DFT results

HSE06 (relaxed in HSE06) run on vacant O site in amorphous In–Zn oxide (In:Zn = 1:5) (remark: a learned potential made the glass; not checked against measurements; the RPA puts such levels lower in energy; some of its traps are shallow in r2SCAN, and may ionise in a larger cell) finished: standard deviation over samples of the +2/0 occupancy level, each charge at its most stable site = 0.20 eV
hybrid DFT (HSE06) run on H_i in a-In-Ga-Zn-O (In:Ga:Zn = 4:2:3) (remark: a learned potential made the glass; not checked against measurements; the RPA puts such levels lower in energy; some of its traps are shallow in r2SCAN, and may ionise in a larger cell) finished: standard deviation over samples of the +1/-1 occupancy level, each charge at its most stable site = 0.24 eV
HSE06 (relaxed in HSE06) run on H_i in a-In-Ga-Zn-O (In:Ga:Zn = 2:2:1) (remark: a learned potential made the glass; not checked against measurements; the RPA puts such levels lower in energy; some of its traps are shallow in r2SCAN, and may ionise in a larger cell) finished: standard deviation over samples of the +1/-1 occupancy level, each charge at its most stable site = 0.22 eV
hybrid DFT (HSE06) run on a-In2O3:H_i (remark: a learned potential made the glass; not checked against measurements; the RPA puts such levels lower in energy) finished: standard deviation across samples of the (+1/-1) charge transition level, using the most stable site for each charge state (hydride only for charge -1) = 0.12 eV
HSE06 (relaxed in HSE06) run on missing oxygen atom in amorphous In-Ga-Zn oxide with In, Ga and Zn in the atomic ratio 5:1:6 (remark: a learned potential made the glass; not checked against measurements; the RPA puts such levels lower in energy; some of its traps are shallow in r2SCAN, and may ionise in a larger cell) finished: standard deviation over samples of the +2/0 occupancy level, each charge at its most stable site = 0.13 eV
HISS run on interstitial H in amorphous In-Zn oxide (In:Zn = 1:2) (remark: a learned potential made the glass; not checked against measurements) finished: standard deviation across samples of the (+1/-1) charge transition level, using the most stable site for each charge state (hydride only for charge -1) = 0.11 eV
DFT (r2SCAN) run on interstitial H in amorphous InGaZnO4 (remark: a learned potential made the glass; not checked against measurements; the RPA puts such levels lower in energy) finished: standard deviation across samples of the (+1/-1) charge transition level, using the most stable site for each charge state (hydride only for charge -1) = 0.07 eV
hybrid DFT (HSE06) run on H interstitial in amorphous Ga-Zn-O (Ga:Zn = 1:5) (remark: a learned potential made the glass; not checked against measurements; the RPA puts such levels lower in energy; some of its traps are shallow in r2SCAN, and may ionise in a larger cell) finished: standard deviation over samples of the +1/-1 occupancy level, each charge at its most stable site = 0.12 eV
hybrid DFT (HSE06) run on missing oxygen atom in amorphous In-Ga-Zn oxide with In, Ga and Zn in the atomic ratio 3:1:1 (remark: a learned potential made the glass; not checked against measurements; the RPA puts such levels lower in energy; some of its traps are shallow in r2SCAN, and may ionise in a larger cell) finished: standard deviation over samples of the +2/0 occupancy level, each charge at its most stable site = 0.23 eV
DD-PBE0 run on H_i in a-In-Ga-Zn-O (In:Ga:Zn = 1:1:4) (remark: a learned potential made the glass; not checked against measurements; some of its traps are shallow in r2SCAN, and may ionise in a larger cell) finished: standard deviation over samples of the +1/-1 occupancy level, each charge at its most stable site = 0.29 eV
hybrid DFT (HSE06) run on vacant O site in amorphous In–Ga oxide (In:Ga = 1:2) (remark: a learned potential made the glass; not checked against measurements; the RPA puts such levels lower in energy) finished: standard deviation over samples of the +2/0 occupancy level, each charge at its most stable site = 0.09 eV
HSE06 (relaxed in HSE06) run on an O vacancy in amorphous In-Ga oxide (In:Ga = 1:1) (remark: a learned potential made the glass; not checked against measurements; the RPA puts such levels lower in energy) finished: standard deviation over samples of the +2/0 occupancy level, each charge at its most stable site = 0.11 eV
DFT (r2SCAN) run on vacant O site in amorphous In–Zn oxide (In:Zn = 2:1) (remark: a learned potential made the glass; not checked against measurements; the RPA puts such levels lower in energy; some of its traps are shallow in r2SCAN, and may ionise in a larger cell) finished: standard deviation over samples of the +2/0 occupancy level, each charge at its most stable site = 0.17 eV
HISS run on missing oxygen atom in amorphous In-Ga-Zn oxide with In, Ga and Zn in the atomic ratio 3:2:1 (remark: a learned potential made the glass; not checked against measurements) finished: standard deviation over samples of the +2/0 occupancy level, each charge at its most stable site = 0.18 eV